Computed values

Compound	Symmetry	Theory	Remark	Most negative vibrational frequency of the lattice [cm-1]	Maximum phonon wavenumber [cm-1]
trigonal Cs₃Zn₂PaO₆	#164	r²SCAN	has imaginary modes	-16	749